| crystal | system | functional | remark | result |
|---|---|---|---|---|
| Ti-doped polar orthorhombic HfO2 (Pca2₁) with Ti on 3.12% of cation sites | 0 GPa, Hf31TiO64 quasirandom supercell, single configuration, single domain, 1-axis on the long axis, 3-axis on the polarization vector as defined from cubic fluorite | PBEsol | not checked against measurements | second-order elastic constant C11 380 GPa; second-order elastic constant C22 396 GPa; second-order elastic constant C33 387 GPa; second-order elastic constant C23 128 GPa; second-order elastic constant C13 112 GPa; second-order elastic constant C12 146 GPa |
| wurtzite GaN co-doped with Ca (4.17% of cation sites) and Nb (2.08% of cation sites) | single-domain, fully relaxed Ga45Ca2NbN48 supercell, one special quasi-random structure | PBEsol | not checked against measurements | second-order elastic constant C11 315 GPa; second-order elastic constant C12 125 GPa; second-order elastic constant C13 99 GPa; second-order elastic constant C33 336 GPa; second-order elastic constant C44 83 GPa |
| Si-doped polar orthorhombic ZrO2 (Pca2₁) with Si on 6.25% of cation sites | Zr30Si2O64 SQS (one configuration), (111) film, in-plane strain -2% biaxial, single domain, long axis labelled 1, polarization axis labelled 3 with its sense taken from the fluorite parent | r2SCAN+rVV10 | not checked against measurements; the polar phase is strongly distorted | second-order elastic constant C11 318 GPa; second-order elastic constant C22 373 GPa; second-order elastic constant C33 380 GPa; second-order elastic constant C23 128 GPa; second-order elastic constant C13 114 GPa; second-order elastic constant C12 129 GPa |
| In-doped polar orthorhombic HfO2 (Pca2₁) with In on 12.5% of cation sites and charge-compensating vacancies on 3.12% of O sites | 0 GPa, Hf28In4O62 quasirandom supercell, single configuration, single domain, 1-axis on the long axis, 3-axis on the polarization vector as defined from cubic fluorite | r2SCAN | not checked against measurements | second-order elastic constant C11 337 GPa; second-order elastic constant C22 383 GPa; second-order elastic constant C33 379 GPa; second-order elastic constant C23 130 GPa; second-order elastic constant C13 101 GPa; second-order elastic constant C12 136 GPa |
| wurtzite GaN doped with 8.33% Gd on the cation sites | (0001) film, biaxial strain ε = +2%, one Ga44Gd4N48 quasirandom cell, no domain walls | PBEsol | not checked against measurements | second-order elastic constant C11 275 GPa; second-order elastic constant C12 103 GPa; second-order elastic constant C13 93 GPa; second-order elastic constant C33 287 GPa; second-order elastic constant C44 85 GPa |
| Hf-doped wurtzite AlN with Hf on 6.25% of cation sites and charge-compensating vacancies on 2.08% of cation sites | (0001) film, biaxial strain ε = -1%, one Al44Hf3N48 quasirandom cell, no domain walls | PBEsol | not checked against measurements | second-order elastic constant C11 357 GPa; second-order elastic constant C12 147 GPa; second-order elastic constant C13 111 GPa; second-order elastic constant C33 327 GPa; second-order elastic constant C44 96 GPa |
| wurtzite Al0.67Sc0.33N doped with 12.5% La on the cation sites | single-domain, fully relaxed Al26Sc16La6N48 supercell, one special quasi-random structure | r2SCAN | not checked against measurements | second-order elastic constant C11 231 GPa; second-order elastic constant C12 133 GPa; second-order elastic constant C13 115 GPa; second-order elastic constant C33 207 GPa; second-order elastic constant C44 77 GPa |
| polar orthorhombic (Pca21) ZrO2 with Mo on 6.25% of the cation sites and compensating vacancies on 3.12% of the cation sites | stress-free, one quasi-random Zr29Mo2O64 cell, single domain, axis 1 the long one and 3 along the polarization as counted from fluorite | HSE06 | not checked against measurements | second-order elastic constant C11 237 GPa; second-order elastic constant C22 323 GPa; second-order elastic constant C33 323 GPa; second-order elastic constant C23 96 GPa; second-order elastic constant C13 52 GPa; second-order elastic constant C12 78 GPa |
| wurtzite AlN with In on 33.3% of the cation sites | (0001) film at -3% biaxial strain, one quasi-random Al32In16N48 cell, single domain | r2SCAN+rVV10 | not checked against measurements | second-order elastic constant C11 369 GPa; second-order elastic constant C12 167 GPa; second-order elastic constant C13 114 GPa; second-order elastic constant C33 403 GPa; second-order elastic constant C44 79 GPa |
| polar orthorhombic (Pca21) Hf0.5Zr0.5O2 with N on 3.12% of the anion sites and compensating vacancies on 1.56% of the O sites | Hf16Zr16O61N2 SQS (one configuration), (001) film, in-plane strain +2% biaxial, single domain, long axis labelled 1, polarization axis labelled 3 with its sense taken from the fluorite parent | r2SCAN | not checked against measurements | second-order elastic constant C11 242 GPa; second-order elastic constant C22 365 GPa; second-order elastic constant C33 367 GPa; second-order elastic constant C23 112 GPa; second-order elastic constant C13 69 GPa; second-order elastic constant C12 71 GPa |
| polar orthorhombic (Pca21) HfO2 with In on 18.8% of the cation sites and compensating vacancies on 4.69% of the O sites | stress-free, one quasi-random Hf26In6O61 cell, single domain, axis 1 the long one and 3 along the polarization as counted from fluorite | LDA | not checked against measurements; the polar phase is strongly distorted | second-order elastic constant C11 338 GPa; second-order elastic constant C22 384 GPa; second-order elastic constant C33 394 GPa; second-order elastic constant C23 138 GPa; second-order elastic constant C13 112 GPa; second-order elastic constant C12 135 GPa |
| Lu-doped polar orthorhombic ZrO2 (Pca2₁) with Lu on 6.25% of cation sites and charge-compensating vacancies on 1.56% of O sites | 0 GPa, Zr30Lu2O63 quasirandom supercell, single configuration, single domain, 1-axis on the long axis, 3-axis on the polarization vector as defined from cubic fluorite | r2SCAN+rVV10 | not checked against measurements | second-order elastic constant C11 362 GPa; second-order elastic constant C22 377 GPa; second-order elastic constant C33 373 GPa; second-order elastic constant C23 127 GPa; second-order elastic constant C13 113 GPa; second-order elastic constant C12 147 GPa |
| wurtzite GaN co-doped with Mg (8.33% of cation sites) and Sn (8.33% of cation sites) | single-domain, fully relaxed Ga40Mg4Sn4N48 supercell, one special quasi-random structure | LDA | not checked against measurements | second-order elastic constant C11 334 GPa; second-order elastic constant C12 131 GPa; second-order elastic constant C13 100 GPa; second-order elastic constant C33 356 GPa; second-order elastic constant C44 87 GPa |
| Ca-doped polar orthorhombic HfO2 (Pca2₁) with Ca on 3.12% of cation sites and charge-compensating vacancies on 1.56% of O sites | Hf31CaO63 SQS (one configuration), (111) film, in-plane strain +1% biaxial, single domain, long axis labelled 1, polarization axis labelled 3 with its sense taken from the fluorite parent | r2SCAN | not checked against measurements | second-order elastic constant C11 332 GPa; second-order elastic constant C22 389 GPa; second-order elastic constant C33 391 GPa; second-order elastic constant C23 123 GPa; second-order elastic constant C13 94 GPa; second-order elastic constant C12 124 GPa |
| wurtzite Al0.75Sc0.25N with B on 12.5% of the cation sites | stress-free, one quasi-random Al30Sc12B6N48 cell, single domain | LDA | not checked against measurements | second-order elastic constant C11 298 GPa; second-order elastic constant C12 149 GPa; second-order elastic constant C13 130 GPa; second-order elastic constant C33 208 GPa; second-order elastic constant C44 104 GPa |
| wurtzite Al0.75Sc0.25N doped with 2.08% B on the cation sites | single-domain, fully relaxed Al35Sc12BN48 supercell, one special quasi-random structure | PBEsol | not checked against measurements | second-order elastic constant C11 314 GPa; second-order elastic constant C12 149 GPa; second-order elastic constant C13 130 GPa; second-order elastic constant C33 224 GPa; second-order elastic constant C44 101 GPa |